Q: What does r²SCAN, from the optical spectrum give for V4W3Al (Im-3m)?
A: The ħω_p (Drude) is 4.52 eV.

Q: What does r²SCAN, from the optical spectrum give for CaAl4 (I4/mmm)?
A: The ħω_p (Drude) is 4.64 eV.

Q: What does r²SCAN+rVV10, from the optical spectrum give for ScMgIn (P63/mmc)?
A: The ħω_p (Drude) is 3.01 eV.

Q: What does r²SCAN, from the optical spectrum give for AlTi4N3 (P63/mmc) (wavelength: 633, thickness: 10)?
A: The ħω_p (Drude) is 1.68 eV.

Task: estimate the r²SCAN, from the optical spectrum result for Sc2SnSb (Cmcm).
Answer: ħω_p (Drude) 2.64 eV

Task: estimate the r²SCAN, from the optical spectrum result for CaMg2Cu9 (P63/mmc).
Answer: ħω_p (Drude) 5.24 eV

Q: What does r²SCAN, from the optical spectrum give for half-Heusler MnPtSb?
A: The ħω_p (Drude) is 5.29 eV.

Task: estimate the PBEsol, from the optical spectrum result for La3SbSe2 (Immm) (wavelength: 633, thickness: 10).
Answer: ħω_p (Drude) 4.27 eV

Task: estimate the PBEsol, from the optical spectrum result for Ca3N (P63/mcm) (wavelength: 1064, thickness: 10).
Answer: ħω_p (Drude) 3.23 eV

Q: What does r²SCAN+rVV10, from the optical spectrum give for Nb8Ru (Fmmm)?
A: The ħω_p (Drude) is 5.96 eV.

Task: estimate the r²SCAN+rVV10, from the optical spectrum result for HfZn2Ga (P4/mmm).
Answer: ħω_p (Drude) 5.42 eV

Q: What does r²SCAN, from the optical spectrum give for Zr5Sn4 (P63/mcm)?
A: The ħω_p (Drude) is 2.88 eV.

Task: estimate the r²SCAN, from the optical spectrum result for β-Ti3Au (Pm-3n).
Answer: ħω_p (Drude) 2.64 eV

Task: estimate the r²SCAN, from the optical spectrum result for RuNbO4 (Cmmm).
Answer: ħω_p (Drude) 2.80 eV

Q: What does r²SCAN+rVV10, from the optical spectrum give for PrCuIn (P-62m)?
A: The ħω_p (Drude) is 2.85 eV.

Task: estimate the r²SCAN, from the optical spectrum result for SrHf3N4 (P63/mmc).
Answer: ħω_p (Drude) 4.70 eV